DFT results

According to RPBE//rev-vdW-DF2, the reaction Ru(C6H6)(chd)* → Ru(C6H6)* + chd* on Ru(0001) precovered with 7.5 H per nm² (1.59 nm² cell, chd: 1,3-cyclohexadiene) (remark: only an estimate, as no saddle converged) has an energy of the transition state relative to the gas-phase reactant of 3.81 eV.

At the optB88-vdW//rev-vdW-DF2 level, N₂H₄* → NH₂NH* + H* on Mo(110) precovered with 12.5 NH/nm² (surface cell area 1.12 nm²) (remark: the same calculation in rev-vdW-DF2 missed its lab check on clean surfaces' barriers; the barrier may be too high, as the path starts above the reactants' lowest state; any barrier to entering the layer is left out) shows an energy of the transition state relative to the gas-phase reactant of 0.34 eV.

According to optB88-vdW//rev-vdW-DF2, N₂H₄* → NH₂NH* + H* on Rh(111) precovered with 4.0 NH/nm² (surface cell area 1.01 nm²) (remark: the same calculation in rev-vdW-DF2 missed its lab check on clean surfaces' barriers; any barrier to entering the layer is left out) has an energy of the transition state relative to the gas-phase reactant of -0.33 eV.